Calculated properties

compound, symmetry, system, theory, remark, result
bare TiN(100) versus amorphous Al2O3 with 7.2 OH per nm², -, "initial uptake of MoO2Cl2 after the inhibitor butyltrihydroxysilane (100 Pa; a layer with a one-molecule gap in each cell wherever it stays), precursor at 10 Pa", transition-state theory on rev-vdW-DF2//r2SCAN+rVV10 (no better than guessing on published processes), "this method missed its lab check on sticking probabilities; first steps on ideal surfaces, not a film's selectivity; one patch of a glass that a learned potential made; the limits are for a further step that takes 1 s or no time; the slab has a lower form; this approach missed its lab check on selectivity; uptake on Al2O3 may be too high; uptake on TiN(100) is rough", lower limit of log10 of the uptake rate on TiN(100) over that on Al2O3 (250 °C) -8.1; upper limit of log10 of the uptake rate on TiN(100) over that on Al2O3 (250 °C) -5.1
Ir, Fm-3m, "(111) ISF, normal strain of −3% across the plane (negative = compressive), σ⊥ held at the resulting value and its work included", PBEsol on r2SCAN geometries, not checked against measurements, fault energy 387 mJ/m²
HfZrO4, Pc, "Mg on Hf's site, polar orthorhombic phase, Hf and Zr in alternate (001) planes, charge -1, spin 1/2, about C1 symmetry, nucleus: Zr with 7 O at 2.01 to 2.28 Å, 2.28 Å from the atom with the most spin", r2SCAN on HSE06 geometries, the isotropic part lacks core polarization; in a test radical the isotropic part was over 25% off the all-electron value, axial ⁹¹Zr hyperfine coupling b (A∥ = a + 2b) 0.26 MHz
HCOOH* + O* → HCOO* + OH* on Mo(321), -, -, r2SCAN+rVV10//rev-vdW-DF2, not checked against measurements, reaction energy (each species adsorbed separately) -0.64 eV
polar orthorhombic (Pca21) HfO2 with Yb on 12.5% of the cation sites and compensating vacancies on 3.12% of the O sites, -, "stress-free, one quasi-random Hf28Yb4O62 cell, uniform polarization reversal with oxygen crossing the cation planes, through Pbcm", r2SCAN+rVV10, -, mean travel of the anions relative to the cations 0.753 Å; effective charge of an anion over its travel -2.02 e
β-N4Si3, -, "native Si interstitial, N↑ − N↓ equivalent to 1 μB at q = -1 and 0 μB at q = -2", r2SCAN, -, mass-weighted displacement ΔQ between the charge states (-1/-2) 4.41 amu^½ Å; largest displacement of an atom between the charge states (-1/-2) 0.40 Å
interstitial H in amorphous In-Zn oxide (In:Zn = 1:3), -, -, HSE06, "a learned potential made the glass; not checked against measurements; some of its traps are shallow in r2SCAN, and may ionise in a larger cell", standard deviation over sites of the energy as a hydroxyl beside two trapped electrons less that as a hydride (charge -1) 0.45 eV
low-density amorphous structure of InGaZnO4 at 5.24 grams per cubic centimetre, -, "O atom (bonded to 2 In, 1 Ga and 1 Zn; 3.34 Å from the defect) at an O vacancy (charge +2; the missing O was bonded to 1 Ga and 2 Zn; nearest metals Zn at 1.9 Å, Zn at 2.0 Å, Ga at 2.2 Å, Zn at 3.3 Å and Ga at 3.5 Å)", HSE06 on r2SCAN geometries, "such values missed their lab check; a learned potential made the glass; the sign means little, as η is near 1", quadrupole coupling C_Q of ¹⁷O 2.13 MHz
amorphous InGaZnO_x (In/Ga/Zn molar ratio 3/2/1), -, "O vacancy (charge +1; the missing O was bonded to 2 In and 2 Ga; nearest metals In at 2.1 Å, Ga at 2.3 Å, In at 2.3 Å, Ga at 2.4 Å and In at 3.0 Å)", HSE06, not checked against measurements; a learned potential made the glass; it may ionize in a larger cell, energy relative to the mean of the two neighbouring charge states (positive if this form is never stable) 0.17 eV
the reaction SiH2(CH3)2* → SiH(CH3)2* + H* on Cu(111), -, -, harmonic transition-state theory on optB88-vdW//rev-vdW-DF2, the same calculation in rev-vdW-DF2 missed its lab check on barriers, "log10 of the forward rate constant in s⁻¹ (200 °C) 11.9; log10 of the forward rate constant in s⁻¹ (300 °C) 12.0; log10 of the forward rate constant in s⁻¹ (400 °C) 12.1; log10 of the backward rate constant in s⁻¹ (300 °C, per site at unit coverages) 9.8; log10 of the reaction probability per collision from the gas (300 °C) -0.4"
dissociative electron attachment to gas-phase Si(NCO)3 producing Si(NCO)2⁻ and NCO, -, -, PBE0-D3(BJ)//ωB97X-D3(BJ), not checked against measurements, thermochemical threshold energy at 0 K 2.06 eV
wz-GaN with a cation-site Y concentration of 8.33%, -, "(0001) growth plane, -2% biaxial strain, one quasi-random Ga44Y4N48 simulation cell, free of domain walls", r2SCAN+rVV10, this method missed its lab check, "piezoelectric constant d33,f of a clamped film (along its normal) 2.11 pm/V"
intermediate in the aqueous cleavage of the Si-C bond of Si(OSiH3)3-CH3 (a cluster model of a low-k organosilicate) by F⁻, -, "3 further explicit waters, etchant at 1 mol/L, associative path; at this point: adduct", ωB97M-V/SMD//B3LYP-D4, -, Si-C Wiberg bond order (bond to the leaving group) 0.78; intrinsic atomic orbital charge on the central Si 1.79 e; intrinsic atomic orbital charge on the leaving C -0.91 e; Si-F Wiberg bond order (new bond) 0.45
"In(NMe2)3 adsorbed on hydroxylated β-Ga2O3(010), with 5.8 terminal OH and 5.8 bridging OH per nm²", -, "coverage 0.73 per nm², intact", r2SCAN+rVV10, "not checked against measurements; counts from the monomer, though the vapour can be largely dimers; at best metastable, as a reacted form is lower in r2SCAN+rVV10; a bond of the surface opens", adsorption energy (negative if bound) -2.71 eV
"Ir/Cl/Si(100)-(2×1) (single Ir adatom, one Cl per dimer atom)", -, -, r2SCAN+rVV10, the saddle lies beneath the surface, distance to the nearest Si atom (at the easiest hop's saddle) 2.29 Å; height above the clean surface's outermost atom (at the easiest hop's saddle) -2.58 Å; Bader charge (at the easiest hop's saddle) -1.80 e; magnitude of its Hirshfeld spin moment (at the easiest hop's saddle) 0.48 μB
NiSi, Pnma, Cl trapped at a vacancy of Ni, r2SCAN+rVV10 on rescaled r2SCAN geometries, "not checked against measurements; the small cell strains the interstitial, raising its energy", log10 of the vacancies per host atom needed to trap half of the Cl (100 °C) -29.1; log10 of the vacancies per host atom needed to trap half of the Cl (400 °C) -16.3; log10 of the vacancies per host atom needed to trap half of the Cl (800 °C) -10.3
Te2Y, P4/nmm, r2SCAN-relaxed structure, r2SCAN + Boltzmann transport with a constant mean free path, "this method missed its lab check; without dispersion, so weakly bound layers or chains may lie too far apart; may not be converged; so anisotropic that a polycrystal's value can lie far from the mean; numerically unsure, as it hardly conducts in one direction", ordinary weak-field Hall coefficient at 295 K (negative if electron-like) (field along a) -15.5 ×10⁻¹⁰ m³/C; ordinary weak-field Hall coefficient at 295 K (negative if electron-like) (field along c) -0.045 ×10⁻¹⁰ m³/C; ordinary weak-field Hall coefficient at 295 K (negative if electron-like) (averaged over directions) -10.4 ×10⁻¹⁰ m³/C
GaAs, F-43m, "ordered alloy with Y on 1 of 8 Ga sites, neutral Ga7YAs8 cell of symmetry F-43m, in tension along [111], other stresses relaxed", PBEsol, -, true tensile stress (at 1% tensile strain) 0.79 GPa; true tensile stress (at 2.5% tensile strain) 2.01 GPa; true tensile stress (at 5% tensile strain) 4.02 GPa; true tensile stress (at 7.5% tensile strain) 5.87 GPa; true tensile stress (at 10% tensile strain) 7.37 GPa; true tensile stress (at 12.5% tensile strain) 8.22 GPa
CH2OH on Si-terminated tetragonal MoSi2(112), -, -, rev-vdW-DF2, -, net Bader charge on the adsorbate -0.61 e; work function change on adsorption (one adsorbate per 1.24 nm²) 0.17 eV; highest harmonic wavenumber of the adsorbate 3519 cm-1
tetragonal (P42/nmc) HfO2 with Si on 3.12% of the cation sites and uncompensated vacancies on 1.56% of the O sites, -, "stress-free, one quasi-random Hf31SiO63 cell", r2SCAN+rVV10, -, mean Bader charge of Si 3.30 e; mean Bader charge of Hf 2.70 e; mean Bader charge of O -1.38 e
quartz (O2Si), P3_221, "P substituting for O, charge -1, C1 symmetry, atom: the defect's P, with 2 Si as neighbours", r2SCAN, -, "on-site force constant (stiffest axis, with all other atoms held) 28.4 eV/Å²; on-site force constant (middle axis, with all other atoms held) 18.6 eV/Å²; on-site force constant (softest axis, with all other atoms held) 3.03 eV/Å²"
gas-phase dissociative ionization e⁻ + MoMe2 → MoMe + CH3⁺ + 2 e⁻, -, -, PBE0-D3(BJ)//ωB97X-D3(BJ), not checked against measurements, thermochemical threshold energy at 0 K 12.28 eV
gas-phase ion-pair formation e⁻ + BMeI2 → BMeI⁺ + I⁻ + e⁻, -, -, CCSD(T)//ωB97X-D3(BJ), not checked against measurements, thermochemical threshold energy at 0 K 7.02 eV
cherepanovite (AsRh), -, "at the r2SCAN equilibrium geometry, lattice constants ordered b < a < c", LAK, -, "product ρλ of resistivity and mean free path (constant mean free path, along a) 29.3 ×10⁻¹⁶ Ω m²; product ρλ of resistivity and mean free path (constant mean free path, along b) 20.0 ×10⁻¹⁶ Ω m²; product ρλ of resistivity and mean free path (constant mean free path, along c) 16.0 ×10⁻¹⁶ Ω m²; product ρλ of resistivity and mean free path (constant mean free path, from the conductivity's mean over directions) 20.5 ×10⁻¹⁶ Ω m²"